Relaxed structures from a DFT study of interstitial H near the interface of amorphous La2O3 on amorphous SiO2

They can include metastable forms and reference structures, such as a clean host or a free molecule. Learned potentials proposed many of the starting structures, and made any amorphous part.

A periodic cell (HLa36O124Si35, charge +1), relaxed in r2SCAN:
196
Lattice="11 0 0 0 11 0 0 0 26.0342" pbc="T T T"
Si 1.371 3.97 0.015
O 4.604 5.746 0.042
La 4.908 10.439 0.115
O 5.709 8.1 0.252
O 0.822 8.301 0.288
La 1.38 0.981 0.494
O 7.459 10.833 0.587
O 10.037 0.397 0.801
La 8.669 2.923 0.759
O 2.709 3.413 0.811
H 0.165 8.847 0.759
O 0.087 3.45 0.863
La 10.29 6.207 0.942
O 2.974 10.472 1.091
La 2.856 6.934 1.416
O 6.122 3.205 1.498
O 8.756 4.931 2.196
O 9.679 8.282 2.368
La 7.31 8.933 2.432
O 5.388 10.49 2.429
O 0.95 6.029 2.578
O 8.615 2.01 2.837
La 6.428 5.25 2.782
O 1.334 1.041 2.91
O 4.078 5.677 2.914
La 10.08 0.062 3.293
La 2.664 3.742 3.349
O 2.732 8.251 3.347
La 6.357 1.473 3.427
La 3.088 10.602 3.511
O 6.442 7.438 3.969
O 4.097 2.167 4.058
La 0.238 7.553 4.179
La 9.577 3.868 4.285
O 7.977 10.181 4.302
O 6.966 3.993 4.544
O 0.453 9.837 4.802
O 0.963 3.614 4.924
La 4.031 7.102 4.956
O 10.085 1.61 5.058
O 3.582 4.869 5.583
O 9.995 5.812 5.595
O 6.327 1.353 5.748
La 1.195 1.471 5.886
O 1.839 7.314 6.033
O 3.016 10.694 5.979
La 7.423 8.521 6.068
La 5.329 3.428 6.186
La 8.465 0.994 6.542
La 1.447 5.1 6.78
O 5.258 8.161 6.815
La 1.342 9.378 7.047
O 8.747 3.123 7.541
O 10.627 0.087 7.646
O 7.374 10.262 7.641
La 4.873 10.543 7.691
O 1.472 2.78 7.778
La 8.805 5.613 7.769
O 8.902 7.924 7.776
O 6.278 4.942 8.046
O 5.012 2.014 8.281
O 10.921 5.265 8.612
O 2.795 9.903 8.655
O 2.913 5.41 8.836
La 4.847 6.795 9.045
La 9.344 9.782 9.171
La 10.549 2.878 9.264
La 7.009 2.973 9.265
La 3.17 2.954 9.411
O 5.194 9.135 9.774
O 8.858 1.348 9.997
O 8.609 4.504 10.128
La 1.192 6.116 10.458
O 0.144 8.561 10.507
O 1.161 3.703 10.762
O 2.632 1.238 10.937
La 2.86 9.832 10.89
O 6.163 6.576 11.09
O 3.222 7.294 11.118
O 8.521 9.819 11.411
O 4.171 3.834 11.537
O 6.529 2.439 11.57
La 6.383 8.86 11.671
La 8.053 5.359 12.13
La 8.512 1.14 12.222
Si 5.393 3.204 12.424
O 4.864 10.569 12.404
La 2.002 2.605 12.615
O 10.664 6.26 12.637
La 10.297 8.756 12.669
La 4.257 6.119 12.798
O 0.005 1.463 12.991
O 1.576 9.702 13.068
O 8.848 3.366 13.233
O 6.014 4.472 13.203
O 1.959 5.083 13.205
O 4.625 2.107 13.396
O 8.191 7.61 13.351
Si 4.763 0.496 13.698
Si 0.576 5.638 13.831
O 5.685 7.731 13.875
O 9.509 10.695 14.017
Si 10.605 0.796 14.431
O 3.362 0.214 14.473
Si 2.072 10.214 14.505
O 6.134 0.34 14.594
Si 7.135 7.754 14.586
Si 9.461 3.497 14.713
O 10.763 4.496 14.668
O 0.944 6.86 14.9
O 0.895 0.126 15.194
O 9.957 2.051 15.29
O 3.524 6.373 15.416
O 2.519 8.915 15.382
O 7.366 9.144 15.401
O 8.287 4.1 15.676
O 7.418 6.582 15.676
Si 2.223 7.378 15.745
Si 6.714 10.525 15.887
O 5.642 4.764 16.175
Si 7.242 5.138 16.351
Si 4.234 5.424 16.592
O 7.814 0.391 16.702
O 3.106 4.312 16.943
O 5.446 10.257 16.861
O 2.076 7.327 17.36
O 0.968 2.893 17.73
O 7.602 5.174 17.946
O 4.474 6.411 17.856
Si 8.279 1.156 18.041
O 9.889 1.331 18.138
O 7.566 2.604 18.156
Si 2.375 3.55 18.17
Si 3.33 7.438 18.4
Si 5.18 9.896 18.407
O 3.908 8.923 18.501
O 3.405 2.401 18.636
Si 10.752 2.558 18.754
O 9.761 3.839 18.904
Si 8.139 3.952 18.861
O 6.522 9.182 19.02
O 4.83 0.243 19.237
O 7.83 0.383 19.384
O 1.961 4.564 19.378
Si 3.767 1.319 19.776
O 2.87 6.965 19.852
Si 7.582 9.928 19.999
O 0.374 2.193 20.218
O 9.037 9.233 20.218
O 2.432 0.545 20.268
O 7.607 4.062 20.386
Si 2.519 5.547 20.529
O 4.411 2.167 21.006
Si 1.104 1.023 21.077
O 3.858 4.832 21.076
O 0.328 8.223 21.177
O 0.044 10.818 21.179
Si 10.249 9.425 21.297
O 6.794 10.076 21.401
O 1.505 5.952 21.746
Si 4.409 3.541 21.854
Si 7.459 3.816 21.965
Si 1.336 7.508 22.222
O 2.853 8.137 22.258
O 5.888 3.862 22.378
O 1.637 1.557 22.517
O 8.029 2.364 22.455
O 9.542 9.391 22.743
O 8.164 5.011 22.777
Si 6.317 10.053 22.91
O 3.506 3.35 23.191
O 4.761 9.679 23.177
Si 3.857 8.364 23.484
O 6.431 0.517 23.583
O 0.8 7.825 23.73
Si 2.453 2.213 23.755
O 7.181 8.975 23.752
Si 7.589 1.645 23.852
O 4.849 7.157 23.851
Si 8.77 8.675 23.94
O 9.036 7.103 24.049
Si 8.317 5.653 24.25
O 8.841 0.882 24.573
O 1.356 3.028 24.661
O 0.95 10.428 24.727
O 3.357 1.362 24.797
Si 1.325 8.922 24.841
O 6.994 2.698 24.889
O 2.988 8.661 24.854
O 6.875 5.959 24.961
O 9.179 4.82 25.282
Si 5.538 6.815 25.31
O 9.223 9.319 25.354
La 4.884 3.468 25.669
O 1.4 5.552 25.851
Si 8.882 10.838 25.865

A periodic cell (HLa36O124Si35, charge -1), relaxed in r2SCAN:
196
Lattice="11 0 0 0 11 0 0 0 26.0342" pbc="T T T"
La 4.869 10.445 0.049
Si 1.314 3.892 0.052
O 5.509 8.147 0.083
O 0.855 8.198 0.288
La 1.299 0.846 0.455
O 7.369 10.831 0.543
O 9.928 0.411 0.816
La 8.715 2.944 0.83
O 0.101 3.172 0.848
O 2.707 3.393 0.808
La 10.163 6.507 0.987
O 2.968 10.382 1.073
La 2.732 7.06 1.331
H 7.732 6.985 1.35
O 6.083 3.311 1.555
O 8.911 4.825 2.29
O 5.362 10.583 2.44
La 7.295 8.998 2.454
O 0.895 6.145 2.599
O 9.649 8.481 2.715
La 6.545 5.401 2.752
O 1.29 0.905 2.889
O 8.547 1.964 2.918
O 4.15 5.797 2.87
La 10.079 -0.001 3.303
La 2.77 3.917 3.283
La 6.292 1.566 3.431
O 2.679 8.284 3.39
La 3.123 10.578 3.447
O 3.976 2.214 4.131
O 6.422 7.536 4.053
La 9.623 3.886 4.298
La 0.278 7.599 4.253
O 7.965 10.245 4.485
O 7.001 4.116 4.598
O 1.058 3.703 4.835
La 4.065 7.194 4.936
O 0.457 9.919 4.948
O 10.214 1.647 5.06
La 1.384 1.538 5.647
O 3.64 4.983 5.578
O 10.07 5.806 5.679
O 6.318 1.45 5.767
O 3.141 10.625 5.95
La 7.466 8.5 6.081
La 5.385 3.541 6.2
O 1.881 7.389 6.163
La 8.479 0.964 6.402
La 1.5 5.125 6.754
O 5.304 8.152 6.884
La 1.383 9.499 7.076
O 1.61 2.742 7.649
O 8.784 3.072 7.571
O 7.431 10.303 7.658
La 4.918 10.577 7.654
O 10.616 0.223 7.814
La 8.869 5.6 7.798
O 8.932 7.917 7.842
O 6.317 4.959 8.059
O 5.085 2.026 8.32
O 10.976 5.162 8.599
O 2.832 10.16 8.677
O 2.958 5.337 8.854
La 4.88 6.765 9.008
La 10.645 2.658 9.066
La 9.341 9.821 9.173
La 7.079 2.951 9.269
La 3.207 2.873 9.382
O 5.174 9.105 9.791
O 8.911 1.365 10.076
O 8.57 4.577 10.14
La 1.209 5.989 10.433
O 0.21 8.608 10.533
O 1.165 3.603 10.711
La 2.854 9.795 10.869
O 2.665 1.199 10.981
O 6.151 6.57 11.118
O 3.206 7.251 11.098
O 8.531 9.819 11.436
O 4.186 3.806 11.53
O 6.551 2.413 11.589
La 6.389 8.856 11.655
La 8.061 5.35 12.133
La 8.545 1.137 12.255
Si 5.403 3.18 12.423
O 4.854 10.533 12.419
La 2.002 2.578 12.585
O 10.656 6.236 12.64
La 10.331 8.748 12.647
La 4.276 6.105 12.752
O 0.022 1.431 13.034
O 1.596 9.696 13.098
O 6.014 4.446 13.215
O 1.959 5.066 13.167
O 8.869 3.361 13.266
O 4.63 2.084 13.4
O 8.208 7.609 13.364
Si 4.768 0.475 13.698
Si 0.587 5.619 13.816
O 5.694 7.724 13.883
O 9.535 10.663 14.072
O 3.391 0.19 14.515
Si 10.628 0.768 14.471
Si 2.096 10.198 14.531
O 6.153 0.325 14.581
Si 7.145 7.747 14.585
Si 9.494 3.485 14.735
O 10.799 4.48 14.686
O 0.973 6.84 14.885
O 0.923 0.106 15.239
O 9.983 2.038 15.321
O 3.546 6.337 15.403
O 2.545 8.889 15.4
O 7.371 9.128 15.426
O 8.329 4.098 15.71
O 7.425 6.572 15.681
Si 2.249 7.347 15.734
Si 6.726 10.521 15.879
O 5.673 4.731 16.187
Si 7.269 5.131 16.363
Si 4.259 5.395 16.58
O 7.819 0.407 16.684
O 3.13 4.284 16.939
O 5.456 10.27 16.858
O 2.095 7.277 17.35
O 0.982 2.864 17.729
O 4.504 6.391 17.835
Si 8.277 1.168 18.027
O 7.624 5.185 17.962
O 9.889 1.323 18.14
O 7.58 2.622 18.154
Si 2.381 3.541 18.169
Si 3.353 7.406 18.385
Si 5.173 9.888 18.394
O 3.911 8.9 18.461
O 3.407 2.4 18.66
Si 10.763 2.542 18.756
O 9.787 3.836 18.89
Si 8.164 3.959 18.875
O 6.51 9.181 19.021
O 4.804 0.225 19.227
O 1.942 4.575 19.347
O 7.801 0.396 19.355
Si 3.751 1.298 19.79
O 2.918 6.935 19.839
Si 7.557 9.953 19.999
O 0.369 2.171 20.221
O 9.006 9.258 20.215
O 2.41 0.523 20.256
O 7.661 4.065 20.404
Si 2.506 5.535 20.522
O 4.409 2.126 21.02
Si 1.093 0.998 21.093
O 3.815 4.771 21.067
O 0.246 8.193 21.152
O 0.025 10.8 21.198
Si 10.204 9.417 21.318
O 6.769 10.148 21.385
O 1.478 5.956 21.707
Si 4.403 3.507 21.864
Si 7.47 3.804 21.986
Si 1.273 7.509 22.209
O 2.757 8.201 22.171
O 5.887 3.871 22.332
O 1.649 1.543 22.51
O 7.998 2.334 22.457
O 9.479 9.377 22.748
O 8.187 4.954 22.838
Si 6.248 10.105 22.884
O 4.687 9.73 23.062
O 3.527 3.308 23.208
Si 3.774 8.42 23.395
O 6.349 0.561 23.575
O 4.771 7.193 23.685
O 0.741 7.773 23.706
O 7.104 9.029 23.727
Si 2.454 2.183 23.776
Si 7.547 1.645 23.873
O 8.891 7.11 24.039
Si 8.68 8.685 23.95
Si 8.207 5.655 24.306
O 8.79 0.832 24.538
O 1.355 3.002 24.649
O 0.863 10.351 24.702
O 3.34 1.301 24.796
O 6.681 5.897 24.837
O 2.941 8.697 24.765
O 6.99 2.71 24.914
Si 1.242 8.835 24.907
Si 5.383 6.834 25.182
O 9.058 4.916 25.415
O 9.137 9.299 25.37
La 4.871 3.538 25.713
O 1.234 5.466 25.942
O 4.391 5.791 25.911
Si 8.81 10.829 25.862

A periodic cell (HLa36O124Si35, charge -1), relaxed in r2SCAN:
196
Lattice="11 0 0 0 11 0 0 0 26.0342" pbc="T T T"
Si 1.287 3.961 -0.003
O 4.544 5.679 0.018
La 4.995 10.489 0.156
O 5.766 7.963 0.397
O 0.961 8.203 0.379
La 1.44 0.965 0.477
O 7.488 10.778 0.675
O 10.047 0.45 0.782
La 8.705 3.02 0.801
O 2.636 3.454 0.783
O 0.09 3.309 0.877
La 10.323 6.468 0.904
O 4.61 1.383 1.08
H 2.925 10.108 1.154
La 2.85 7.001 1.348
O 6.347 3.474 1.52
O 8.857 4.995 2.255
O 9.601 8.284 2.542
La 7.271 8.93 2.549
O 0.979 6.077 2.569
O 5.357 10.265 2.606
La 6.489 5.407 2.738
O 1.369 0.874 2.82
O 8.509 1.951 2.871
O 4.113 5.716 2.945
La 6.14 1.595 3.104
La 10.08 0.009 3.228
La 2.63 3.885 3.259
O 2.717 8.263 3.385
La 3.13 10.526 3.571
O 6.417 7.468 4.128
O 3.923 2.279 4.194
La 0.245 7.565 4.17
La 9.504 3.884 4.28
O 6.924 4.12 4.535
O 8.114 10.055 4.506
O 0.936 3.685 4.834
O 0.499 9.877 4.808
O 10.168 1.595 4.982
La 4.033 7.116 4.973
O 6.293 1.379 5.508
O 3.541 4.942 5.626
O 9.962 5.811 5.648
La 1.295 1.524 5.682
O 3.06 10.645 5.991
La 5.272 3.382 6.057
O 1.795 7.351 6.092
La 7.447 8.425 6.132
La 8.364 0.923 6.266
La 1.41 5.115 6.735
O 5.252 8.104 6.913
La 1.282 9.439 7.034
O 8.716 3.037 7.499
O 1.544 2.737 7.649
O 7.375 10.291 7.624
O 10.603 0.188 7.739
La 4.847 10.461 7.71
La 8.786 5.564 7.795
O 8.888 7.886 7.914
O 6.244 4.908 8.092
O 5.02 1.947 8.221
O 10.896 5.151 8.588
O 2.773 9.833 8.65
O 2.875 5.343 8.857
La 10.571 2.659 9.045
La 4.824 6.726 9.014
La 7.005 2.904 9.192
La 9.285 9.851 9.162
La 3.177 2.897 9.327
O 5.165 9.083 9.793
O 8.882 1.318 10.04
O 8.531 4.491 10.111
La 1.15 5.971 10.425
O 0.181 8.641 10.554
O 1.122 3.588 10.674
O 2.606 1.161 10.86
La 2.739 9.728 10.871
O 6.1 6.54 11.122
O 3.15 7.221 11.137
O 8.466 9.806 11.427
O 6.487 2.368 11.528
O 4.129 3.771 11.499
La 6.329 8.829 11.674
La 8.004 5.319 12.089
La 8.497 1.132 12.223
Si 5.353 3.136 12.379
O 4.756 10.472 12.444
La 1.967 2.528 12.517
O 10.625 6.223 12.618
La 10.264 8.737 12.647
La 4.224 6.06 12.771
O 10.978 1.431 13.022
O 1.518 9.705 13.101
O 5.971 4.395 13.175
O 1.898 5.006 13.186
O 8.799 3.351 13.254
O 4.58 2.042 13.356
O 8.16 7.569 13.359
Si 4.691 0.441 13.703
Si 0.532 5.6 13.812
O 5.649 7.664 13.899
O 9.467 10.674 14.041
O 3.301 0.21 14.517
Si 10.563 0.771 14.456
Si 2.017 10.204 14.535
O 6.058 0.289 14.607
Si 7.106 7.709 14.588
Si 9.418 3.483 14.727
O 10.698 4.504 14.693
O 0.925 6.832 14.873
O 0.837 0.096 15.245
O 9.921 2.04 15.302
O 3.487 6.349 15.406
O 2.48 8.896 15.395
O 7.326 9.107 15.403
O 8.244 4.062 15.712
O 7.406 6.558 15.704
Si 2.189 7.354 15.733
Si 6.673 10.486 15.886
O 5.605 4.752 16.168
Si 7.205 5.113 16.368
Si 4.205 5.424 16.59
O 7.774 0.388 16.66
O 5.447 10.21 16.91
O 3.084 4.32 16.971
O 2.043 7.302 17.351
O 0.932 2.929 17.696
O 4.455 6.427 17.838
Si 8.252 1.13 18.006
O 7.526 5.136 17.972
O 9.858 1.337 18.058
O 7.513 2.561 18.185
Si 2.343 3.546 18.183
Si 3.292 7.426 18.398
O 3.862 8.914 18.518
Si 5.152 9.87 18.455
O 3.353 2.364 18.611
Si 10.707 2.56 18.695
O 9.708 3.831 18.863
Si 8.084 3.916 18.883
O 6.466 9.149 19.117
O 4.796 0.233 19.256
O 7.863 0.306 19.328
O 1.941 4.529 19.417
Si 3.723 1.31 19.78
O 2.828 6.94 19.84
Si 7.578 9.905 20.039
O 0.316 2.17 20.146
O 2.386 0.536 20.259
O 9.007 9.162 20.27
O 7.598 4.021 20.417
Si 2.497 5.536 20.559
Si 1.035 1.017 21.035
O 4.365 2.18 20.985
O 3.859 4.845 21.08
O 10.988 10.801 21.116
O 0.335 8.214 21.239
Si 10.235 9.396 21.336
O 6.841 10.19 21.441
O 1.482 5.938 21.768
Si 4.372 3.537 21.87
Si 7.439 3.769 22.006
Si 1.339 7.492 22.3
O 2.877 8.061 22.298
O 5.861 3.821 22.384
O 1.506 1.613 22.453
O 7.998 2.305 22.468
O 8.161 4.948 22.818
O 9.547 9.425 22.784
Si 6.295 10.101 22.931
O 4.75 9.672 23.083
O 3.429 3.345 23.163
Si 3.882 8.364 23.516
O 6.344 0.554 23.646
Si 2.346 2.221 23.707
O 0.815 7.818 23.791
O 7.172 9.049 23.785
Si 7.575 1.623 23.897
O 4.915 7.201 23.91
O 8.976 7.116 23.963
Si 8.753 8.695 23.966
Si 8.318 5.651 24.272
O 8.793 0.767 24.556
O 1.27 3.037 24.626
O 3.199 1.275 24.67
O 0.974 10.373 24.833
O 7.068 2.713 24.927
O 3.043 8.699 24.875
O 6.888 5.923 24.992
Si 1.339 8.853 25.003
O 9.249 4.908 25.312
Si 5.537 6.745 25.378
O 9.211 9.268 25.406
La 4.845 3.267 25.803
O 1.283 5.535 25.839
Si 8.894 10.807 25.908

A periodic cell (HLa36O124Si35, charge -1), relaxed in r2SCAN:
196
Lattice="11 0 0 0 11 0 0 0 26.0342" pbc="T T T"
Si 1.369 3.93 0.025
La 4.922 10.459 0.13
O 5.746 8.02 0.339
O 0.955 8.203 0.324
La 1.44 0.88 0.487
O 7.483 10.827 0.642
O 10.044 0.462 0.792
La 8.749 3.029 0.795
O 2.719 3.386 0.798
O 0.132 3.35 0.895
La 10.383 6.439 0.895
H 4.771 1.516 1.091
O 3.004 10.271 1.121
La 2.88 7.121 1.345
O 6.322 3.485 1.514
O 8.882 4.997 2.239
O 9.598 8.277 2.541
La 7.313 9.008 2.528
O 1.021 6.122 2.561
O 5.428 10.438 2.567
La 6.53 5.449 2.746
O 1.352 0.957 2.912
O 8.566 2.009 2.881
O 4.158 5.785 2.918
La 6.229 1.651 3.196
La 2.686 3.957 3.246
La 10.11 0.061 3.256
O 2.73 8.283 3.416
La 3.164 10.556 3.484
O 6.435 7.535 4.091
O 3.994 2.329 4.151
La 0.257 7.586 4.177
La 9.564 3.916 4.274
O 6.956 4.169 4.534
O 8.114 10.127 4.489
O 0.984 3.749 4.816
O 0.467 9.88 4.828
O 10.209 1.647 5.016
La 4.056 7.16 4.976
O 6.37 1.464 5.552
La 1.381 1.571 5.612
O 3.582 4.979 5.614
O 9.984 5.839 5.651
O 3.081 10.689 5.994
La 5.321 3.453 6.095
O 1.817 7.381 6.105
La 7.479 8.457 6.118
La 8.434 0.945 6.318
La 1.448 5.144 6.741
O 5.295 8.13 6.906
La 1.317 9.486 7.027
O 8.757 3.054 7.532
O 1.595 2.752 7.625
O 7.403 10.302 7.623
La 4.875 10.484 7.711
O 10.61 0.2 7.784
La 8.819 5.578 7.806
O 8.897 7.897 7.913
O 6.27 4.92 8.079
O 5.062 1.967 8.236
O 10.932 5.157 8.591
O 2.819 9.825 8.656
O 2.914 5.357 8.855
La 10.625 2.643 9.03
La 4.857 6.752 9.019
La 7.045 2.917 9.219
La 9.309 9.841 9.18
La 3.213 2.911 9.322
O 5.209 9.097 9.799
O 8.915 1.337 10.054
O 8.541 4.532 10.123
La 1.181 5.978 10.427
O 0.203 8.637 10.566
O 1.159 3.593 10.67
O 2.638 1.168 10.851
La 2.78 9.737 10.875
O 6.128 6.553 11.13
O 3.185 7.231 11.131
O 8.504 9.816 11.445
O 4.175 3.774 11.498
O 6.531 2.37 11.552
La 6.366 8.842 11.684
La 8.04 5.331 12.11
La 8.544 1.138 12.237
Si 5.391 3.142 12.391
O 4.793 10.485 12.448
La 2.005 2.535 12.511
O 10.658 6.223 12.63
La 10.305 8.741 12.662
La 4.263 6.07 12.765
O 0.028 1.431 13.038
O 1.566 9.707 13.11
O 6.005 4.403 13.187
O 1.941 5.014 13.173
O 8.855 3.356 13.259
O 4.611 2.051 13.366
O 8.195 7.582 13.365
Si 4.735 0.45 13.711
Si 0.578 5.6 13.813
O 5.684 7.678 13.905
O 9.514 10.674 14.058
O 3.354 0.205 14.536
Si 10.613 0.769 14.472
Si 2.068 10.2 14.546
O 6.114 0.305 14.601
Si 7.14 7.721 14.594
Si 9.473 3.483 14.733
O 10.761 4.495 14.698
O 0.974 6.829 14.874
O 0.887 0.091 15.258
O 9.968 2.039 15.317
O 3.535 6.335 15.405
O 2.531 8.888 15.4
O 7.365 9.117 15.411
O 8.3 4.074 15.71
O 7.439 6.564 15.704
Si 2.24 7.345 15.734
Si 6.718 10.501 15.887
O 5.661 4.737 16.175
Si 7.257 5.118 16.368
Si 4.253 5.403 16.584
O 7.819 0.392 16.677
O 5.475 10.234 16.893
O 3.132 4.293 16.955
O 2.094 7.285 17.352
O 0.987 2.885 17.716
O 4.503 6.402 17.835
Si 8.294 1.139 18.023
O 7.598 5.151 17.968
O 9.903 1.323 18.104
O 7.573 2.58 18.181
Si 2.395 3.528 18.176
Si 3.347 7.409 18.393
Si 5.196 9.868 18.435
O 3.918 8.897 18.501
O 3.418 2.367 18.629
Si 10.764 2.545 18.731
O 9.774 3.827 18.879
Si 8.15 3.931 18.881
O 6.526 9.151 19.069
O 4.837 0.216 19.257
O 7.87 0.335 19.348
O 1.98 4.532 19.389
Si 3.771 1.296 19.787
O 2.895 6.925 19.839
Si 7.61 9.908 20.021
O 0.376 2.174 20.19
O 9.052 9.192 20.244
O 2.428 0.526 20.257
O 7.652 4.049 20.41
Si 2.531 5.523 20.544
O 4.412 2.151 21.005
Si 1.099 1.009 21.067
O 3.868 4.806 21.091
O 0.358 8.216 21.203
O 0.037 10.807 21.151
Si 10.267 9.405 21.328
O 6.848 10.138 21.417
O 1.503 5.934 21.736
Si 4.416 3.514 21.879
Si 7.483 3.8 21.996
Si 1.362 7.489 22.259
O 2.897 8.072 22.251
O 5.904 3.834 22.367
O 1.619 1.569 22.487
O 8.056 2.348 22.469
O 8.176 4.994 22.813
O 9.559 9.41 22.766
Si 6.315 10.11 22.914
O 4.765 9.692 23.084
O 3.513 3.313 23.203
Si 3.9 8.366 23.472
O 6.385 0.582 23.578
O 0.831 7.793 23.748
Si 2.439 2.181 23.756
O 7.187 9.068 23.784
Si 7.604 1.644 23.879
O 4.947 7.207 23.851
O 8.986 7.136 24.003
Si 8.767 8.715 23.969
Si 8.329 5.669 24.279
O 8.824 0.802 24.546
O 3.318 1.271 24.746
O 1.346 2.991 24.657
O 0.98 10.362 24.745
O 3.05 8.666 24.827
O 7.076 2.722 24.917
Si 1.349 8.847 24.948
O 6.889 5.926 25.001
O 9.258 4.906 25.304
Si 5.542 6.782 25.338
O 9.223 9.303 25.399
La 4.908 3.382 25.765
O 1.389 5.505 25.86
Si 8.895 10.838 25.897
O 4.539 5.728 26.018

A periodic cell (HLa36O124Si35, net moment 1 μB), relaxed in r2SCAN:
196
Lattice="11 0 0 0 11 0 0 0 26.0342" pbc="T T T"
Si 1.397 3.906 0.089
La 4.878 10.408 0.097
O 5.782 7.993 0.321
O 0.98 8.152 0.373
La 1.442 0.842 0.526
La 8.765 3.027 0.716
O 7.492 10.873 0.708
O 10.067 0.436 0.792
O 2.734 3.361 0.883
La 10.416 6.388 0.883
O 0.134 3.381 0.958
H 4.808 1.458 1.131
O 2.991 10.265 1.144
La 2.897 7.006 1.371
O 6.369 3.413 1.518
O 8.854 5.044 2.191
La 7.295 8.881 2.4
O 5.431 10.304 2.498
O 1.024 5.979 2.618
O 9.618 8.345 2.62
O 8.667 2.021 2.787
La 6.566 5.293 2.863
O 4.171 5.686 2.947
O 1.404 0.919 3.016
La 6.4 1.451 3.055
La 2.752 3.831 3.332
La 10.083 10.978 3.259
O 2.719 8.233 3.433
La 3.217 10.532 3.511
La 9.745 3.894 4.13
O 6.475 7.462 4.074
O 4.291 2.228 4.168
La 0.284 7.544 4.192
O 7.963 10.319 4.316
O 7.146 3.966 4.631
O 1.072 3.584 4.866
O 10.084 1.631 5.015
La 4.067 7.138 4.975
O 0.313 9.806 4.965
O 5.946 1.21 5.481
O 3.642 4.895 5.602
O 10.121 5.745 5.617
La 1.189 1.401 5.804
La 7.459 8.603 6.016
O 2.961 10.638 5.979
O 1.872 7.332 6.133
La 5.399 3.517 6.156
La 8.304 1.12 6.274
La 1.47 5.074 6.75
O 5.288 8.23 6.824
La 1.254 9.352 7.105
O 7.396 10.432 7.542
O 8.661 3.086 7.557
La 4.809 10.539 7.633
O 10.533 0.33 7.687
O 1.547 2.744 7.707
La 8.836 5.635 7.721
O 8.924 7.987 7.733
O 6.289 5.012 8.018
O 5.101 2.058 8.198
O 10.927 5.199 8.565
O 2.763 9.96 8.642
O 2.926 5.351 8.845
La 4.853 6.797 9.019
La 10.571 2.728 9.09
La 9.262 9.939 9.105
La 7.025 3.022 9.292
La 3.197 2.905 9.355
O 5.187 9.127 9.747
O 8.872 1.389 10.06
O 8.56 4.612 10.109
La 1.198 6.002 10.423
O 0.193 8.704 10.461
O 1.151 3.627 10.681
O 2.646 1.205 10.902
La 2.789 9.791 10.869
O 6.122 6.58 11.095
O 3.189 7.266 11.087
O 8.485 9.842 11.37
O 4.166 3.805 11.511
O 6.514 2.402 11.583
La 6.356 8.873 11.655
La 8.044 5.379 12.126
La 8.505 1.148 12.25
Si 5.375 3.18 12.418
O 4.822 10.539 12.423
La 1.989 2.578 12.553
O 10.658 6.273 12.621
La 10.297 8.779 12.583
La 4.255 6.111 12.764
O 0.019 1.427 13
O 1.942 5.072 13.136
O 1.565 9.686 13.082
O 8.85 3.377 13.226
O 5.996 4.453 13.19
O 8.186 7.634 13.329
O 4.599 2.089 13.394
Si 4.734 0.478 13.707
Si 0.578 5.635 13.8
O 5.683 7.712 13.872
O 9.504 10.672 14.014
Si 10.605 0.766 14.436
O 3.34 0.203 14.497
Si 2.061 10.19 14.52
O 6.105 0.325 14.608
O 10.779 4.485 14.643
Si 7.138 7.752 14.572
Si 9.475 3.491 14.701
O 0.97 6.827 14.893
O 0.876 0.086 15.219
O 9.957 2.038 15.274
O 3.538 6.341 15.409
O 2.528 8.888 15.383
O 7.351 9.134 15.407
O 8.313 4.094 15.68
O 7.444 6.571 15.652
Si 2.242 7.349 15.743
Si 6.71 10.519 15.895
O 5.67 4.753 16.17
Si 7.267 5.134 16.347
Si 4.259 5.406 16.589
O 7.825 0.399 16.676
O 5.471 10.253 16.905
O 3.142 4.29 16.956
O 2.101 7.299 17.36
O 0.997 2.883 17.724
O 4.504 6.401 17.844
O 7.62 5.167 17.944
Si 8.3 1.15 18.021
O 9.91 1.332 18.106
O 7.583 2.595 18.159
Si 2.402 3.534 18.183
Si 3.353 7.411 18.407
Si 5.196 9.879 18.447
O 3.926 8.899 18.513
O 3.425 2.381 18.654
Si 10.771 2.552 18.739
O 9.782 3.836 18.879
Si 8.159 3.944 18.864
O 6.531 9.167 19.077
O 4.833 0.222 19.276
O 7.872 0.355 19.352
O 1.979 4.547 19.385
Si 3.773 1.305 19.809
O 2.9 6.928 19.855
Si 7.605 9.933 20.033
O 0.378 2.188 20.206
O 2.43 0.54 20.286
O 9.042 9.219 20.289
O 7.648 4.048 20.393
Si 2.514 5.527 20.554
O 4.412 2.152 21.036
Si 1.1 1.028 21.09
O 3.829 4.798 21.137
O 0.037 10.829 21.184
O 0.341 8.235 21.252
Si 10.261 9.432 21.365
O 6.823 10.169 21.422
O 1.474 5.938 21.738
Si 4.413 3.515 21.907
Si 7.482 3.797 21.977
Si 1.344 7.482 22.286
O 2.882 8.057 22.279
O 5.908 3.859 22.364
O 1.617 1.584 22.521
O 8.033 2.332 22.455
O 8.207 4.974 22.795
O 9.566 9.452 22.814
Si 6.297 10.105 22.917
O 4.753 9.674 23.114
O 3.543 3.289 23.256
Si 3.898 8.334 23.488
O 6.368 0.567 23.608
Si 2.45 2.167 23.792
O 0.833 7.76 23.793
O 7.173 9.056 23.775
Si 7.584 1.641 23.869
O 4.949 7.174 23.854
O 8.991 7.144 23.985
Si 8.753 8.72 23.978
Si 8.354 5.667 24.25
O 8.802 0.819 24.577
O 1.37 2.965 24.728
O 3.318 1.243 24.786
O 0.989 10.32 24.805
O 7.062 2.737 24.894
O 3.064 8.626 24.862
O 6.916 5.899 24.981
Si 1.364 8.803 24.992
O 9.306 4.915 25.271
Si 5.569 6.747 25.329
O 9.162 9.294 25.435
La 4.917 3.347 25.787
O 1.438 5.479 25.896
Si 8.886 10.844 25.92
O 4.575 5.693 26.028
